Computed values

NBrCl (P-1) was studied in r2SCAN+D3(BJ), where its atomic volume equals 27.2 Å3/atom.